Calculated properties

- In3Ga4Sb7 (R3m): PET-OMat-S+D3(BJ) (machine-learned potential) compression modulus 43 GPa
- Al<sub>2</sub>CTe (I-42d): DFT-PBEsol compression modulus 94 GPa
- PdIn2 (Fm-3m): DFT-PBEsol compression modulus 91 GPa
- Cd3Zn2S4Se (R3m): MACE-MPA-0 (machine-learned potential) compression modulus 52 GPa
- ScPt2Zn3 (P6/mmm): DFT-HSE06 compression modulus 138 GPa
- Zr<sub>2</sub>HfGeO<sub>8</sub> (I-4): DFT-r2SCAN compression modulus 222 GPa
- Au3InSb2 (I4/mmm): SevenNet-l3i5 (machine-learned potential) compression modulus 71 GPa
- Zn5S4Te (Imm2): PET-OMAD-S+D3(BJ) (machine-learned potential) compression modulus 74 GPa